Calculated properties

At the GGA-PBEsol level, Cu4Ni (space group R-3m) (under uniaxial strain of -2.4% in the [0001] direction) (remark: doubtful) shows a uniaxial stress, positive in tension of -7.067 GPa.
At the DFT-LDA level, CuAu-ordered GaAlN2 (space group P-4m2) (-3% uniaxial strain along [001]) (remark: doubtful) shows a uniaxial stress, positive in tension of -4.859 GPa.
At the GGA-PBE level, AlCu (space group R-3m) (+1.5% uniaxial strain along [0001]) (remark: doubtful) shows a uniaxial stress, positive in tension of 3.095 GPa.
According to GGA-PBEsol, La2MnCoSi2 (space group P-4m2) (+3.6% uniaxial strain along [110]) (remark: doubtful) has a uniaxial stress, positive in tension of 6.237 GPa.
According to GGA-PBEsol, AgLi3Nd2 (space group R-3m) (under uniaxial strain of +2% in the [0001] direction) has a uniaxial stress, positive in tension of 0.971 GPa.
According to GGA-PBEsol, LuScO3 (space group P3m1) (ε = -3% along [1-100], all other strain components zero) has a uniaxial stress, positive in tension of -9.336 GPa.
According to GGA-PBEsol, Sn2CuAu (space group P-3m1) (under uniaxial strain of +1.2% in the [0001] direction) (remark: doubtful) has a uniaxial stress, positive in tension of 1.560 GPa.
At the GGA-PBE level, Ge2N2O (space group Cmc21) (+2.4% uniaxial strain along [001], other dimensions held) shows a uniaxial stress, positive in tension of 5.528 GPa.
According to GGA-PBEsol, wurtzite GaN (space group P63mc) (-1.5% uniaxial strain along [0001]) (remark: doubtful) has a uniaxial stress, positive in tension of -5.014 GPa.
At the GGA-PBEsol level, AlInCu2O4 (space group R-3m) (under uniaxial strain of +2% in the [0001] direction) (remark: doubtful) shows a uniaxial stress, positive in tension of 7.568 GPa.
According to GGA-PBEsol, GaInCu2Te4 (space group I-4) (ε = +3% along [001], all other strain components zero) has a uniaxial stress, positive in tension of 2.115 GPa.
According to GGA-PBE, KAuO2 (space group Cmcm) (+2% uniaxial strain along [001]) has a uniaxial stress, positive in tension of 3.158 GPa.
At the AM05 level, GaIn2Sb3 (space group Imm2) (under uniaxial strain of +2.4% in the [100] direction) shows a uniaxial stress, positive in tension of 1.353 GPa.
At the GGA-PBEsol level, Ga3In2N5 (space group C2) (under uniaxial strain of -2% in the [010] direction) (remark: doubtful) shows a uniaxial stress, positive in tension of -2.536 GPa.
At the DFT-LDA level, NbTaNa2O6 (space group P4/mmm) (ε = +3.6% along [110], all other strain components zero) shows a uniaxial stress, positive in tension of 11.88 GPa.
According to GGA-PBEsol, In2GaSb2Bi (space group Imm2) (under uniaxial strain of -3% in the [001] direction) has a uniaxial stress, positive in tension of -0.978 GPa.
According to SevenNet-l3i5 (machine-learned potential), W2Rh3Co3 (space group Amm2) (+3% uniaxial strain along [001], other dimensions held) has a uniaxial stress, positive in tension of 7.406 GPa.
At the GGA-PBEsol level, AgPdRb2F6 (space group I4/mmm) (under uniaxial strain of -3% in the [001] direction) (remark: doubtful) shows a uniaxial stress, positive in tension of -2.527 GPa.
According to DFT-LDA, MoW3O12 (space group I4mm) (ε = +2% along [110], all other strain components zero) has a uniaxial stress, positive in tension of 6.846 GPa.
At the GGA-PBE level, Ni6Y3Si2 (space group Im-3m) (under uniaxial strain of +1.2% in the [111] direction) (remark: doubtful) shows a uniaxial stress, positive in tension of 2.284 GPa.
At the PBE+D3 level, BiSbTe3 (space group P2/m) (+1% uniaxial strain along [010]) shows a uniaxial stress, positive in tension of 0.516 GPa.
At the GGA-PBEsol level, α-CsSnI3 (space group Pm-3m) (+2% uniaxial strain along [001], other dimensions held) shows a uniaxial stress, positive in tension of 0.803 GPa.
At the r2SCAN meta-GGA level, silicon(IV) oxide (SiO2) (space group P6422) (ε = +4.5% along [1-100], all other strain components zero) shows a uniaxial stress, positive in tension of 9.548 GPa.
At the GGA-PBEsol level, Mn3NiN (space group P4/mmm) (+0.5% uniaxial strain along [110]) (remark: doubtful) shows a uniaxial stress, positive in tension of 1.600 GPa.